Calculated properties

Task: estimate the PET-OMAD-S (machine-learned potential) result for Bi2Si3O9 (space group P63/m) (-1.2% uniaxial strain along [1-100]).
Answer: volume 13.7 Å³ per atom

Task: estimate the PBEsol result for Ca2CdO3 (space group Immm, orthorhombic).
Answer: volume 13.2 Å³ per atom

Q: What does SevenNet-0 (machine-learned potential) give for SrNiPdSi (space group P-6m2, hexagonal)?
A: The volume is 20.1 Å³ per atom.

Q: What does r2SCAN give for RuSi2 (space group Immm, orthorhombic)?
A: The volume is 14.0 Å³ per atom.